First-principles data

cubic Pd3US4 (Pm-3n, no. 223) by DFT (r2SCAN) -> shear modulus 35 GPa, elastic modulus 95 GPa